DFT-PBE run on CoZn₃O₄ in Pm, boron atom occupying a zinc lattice site (site 3 of 3), substitution level 1/12 (remark: doubtful: it includes the strain energy of another functional's geometry) finished: substitutional energy = -0.50 eV
DFT-PBEsol run on K3P in P63/mmc, (0001) surface, 15.2 Å film finished: theoretical bandgap = 0.24 eV
DFT-PBEsol run on In₂GaAlSe₆ in R3 finished: lattice parameter along the a axis = 6.687 Å, cell parameter along the c axis = 17.91 Å, theoretical density = 5.749 g/cm3, mean nearest-neighbor separation = 2.585 Å, average bond length from In to its 6 closest atoms = 2.745 Å
PBE+D3(BJ) run on PbSiGe2 in R3m, (11-20) surface, 8.3 Å film finished: theoretical bandgap = 0.00 eV
DFT-PBE run on RhPt (11-20) in R-3m, film 9.5 angstroms in thickness (remark: doubtful: it includes the strain energy of another functional's geometry) finished: surface energy γ = 2.11 J/m2
PET-OMat-S (machine-learned potential) run on In₂TeSe in P1, neutral tellurium-site vacancy (site 2 of 4), 32-atom simulation cell, with respect to the elemental phases (remark: doubtful: it includes the strain energy of another functional's geometry) finished: formation enthalpy = 1.14 eV
PBE+D3(BJ) run on Li₃SbO₄ (100) in I4/mmm, film 10.4 angstroms in thickness (remark: doubtful: it includes the strain energy of another functional's geometry) finished: surface energy γ = 0.98 J/m2
MACE-MPA-0+D3(BJ) (machine-learned potential) run on CeZrO2S2 in R3m, sheet, 1 layer finished: formation enthalpy = -2.59 eV per atom
DFT-PBE run on NaLaO₂, film, in (110) orientation,, ca. 8 Å thick, outermost lanthanum exchanged for dysprosium finished: mean nearest-neighbor separation = 2.254 Å, vertical height h between the lowest and highest atoms = 6.614 Å, minimum distance d_min from a substitution site to any atom in the rest of the slab = 2.143 Å
DFT-PBE run on YScInN₃ (11-20) in P3m1, film 5.0 angstroms in thickness finished: surface energy γ = 2.11 J/m2
PET-MAD-S 1.6 (machine-learned potential) run on W₂MoN₃ in P-62m finished: lowest zone-center optical phonon frequency (negative if imaginary) = 30.43 1/cm
DFT-r2SCAN run on InGaO₃ in R3c, neutral gallium on the indium site, 40-atom simulation cell, with respect to the elemental phases finished: formation enthalpy = -0.33 eV
DFT-r2SCAN run on TiWO₅ (100) in Pmn2₁, film 5.7 angstroms in thickness finished: EA = 5.22 eV
rev-vdW-DF2 run on In₂Ga₂Se₃Te in P1, neutral selenium on the tellurium site, +1% biaxial strain in the (100) plane of the ordered structure, 32-atom supercell, referenced to the pure elements (remark: doubtful: it includes the strain energy of another functional's geometry) finished: formation enthalpy = -0.45 eV
SevenNet-l3i5 (machine-learned potential) run on rhombohedral B₄C, neutral carbon-site vacancy (2-fold site), 60-atom cell, C-rich growth conditions finished: formation enthalpy = 0.89 eV
DFT-PBE run on TiVI₆ in P-31m finished: electronic density of states near the Fermi level (within about 0.4 eV) = 0.661 states/eV per atom, spin polarisation near the Fermi level = 59.74 %, largest single-site spin moment (m_max) = 2.182 μ_B
SevenNet-l3i5 (machine-learned potential) run on TaAl in P4/mmm finished: volume = 16.8 Å³ per atom
DFT-PBEsol run on Na₃LiGa₄S₈ in P-4 finished: hole effective mass (harmonic mean over directions) = 0.629 m₀
DFT-PBE run on CoNiF₄ in Cmmm (remark: doubtful) finished: electronic density of states near the Fermi level (within about 0.4 eV) = 0.513 states/eV per atom
r2SCAN+rVV10 run on Mg₃TeO₆ in R-3 finished: volume = 10.9 Å³ per atom
DFT-PBE run on TiSnO₄ (010) in Cmmm, film 6.7 angstroms in thickness finished: ionization potential = 7.48 eV
SevenNet-0 (machine-learned potential) run on LiRuGa₂ in Fm-3m, silver atom occupying a lithium lattice site, substitution level 1/8 finished: substitutional energy = 1.02 eV
PET-OMAD-S (machine-learned potential) run on Nb₃CN₂ in Amm2 finished: bulk modulus K = 271 GPa
DFT-PBE run on NiCoAl in F-43m, (110) surface, 9.7 Å film finished: work function Φ = 4.56 eV